Computed values

Compound	Case	Functional	Remark	Result
freestanding (100)-oriented nonpolar Pbcn Hf0.5Zr0.5O2 thin film with a thickness of 6 cation layers	indices in the a, b, c = 4.9, 5.7, 5.2 Å setting, Hf/Zr alternating plane by plane, after adsorption of 1 HF per side per 30 Å² cell	LDA on r2SCAN+rVV10 geometries	not checked against measurements	surface energy σ (mean of both faces, relative to the crystal and free HF at 0 K) 0.60 J m-2; energy measured from the monoclinic (P21/c) bulk and a reservoir of free HF at 0 K 380.7 meV per cation; E_rel of the parent crystal (reference: bulk monoclinic P21/c) 194.4 meV per cation
GeH4 oxidative addition at the rhodium center of Rh(acac)(CO) yielding RhH(GeH3)(acac)(CO) in the gas phase	acac: acetylacetonate	PW6B95-D3(BJ)//ωB97X-D3(BJ)	the same calculation in ωB97M-V missed its lab check on transition metals' reaction enthalpies	enthalpy of reaction at 298 K -147.3 kJ/mol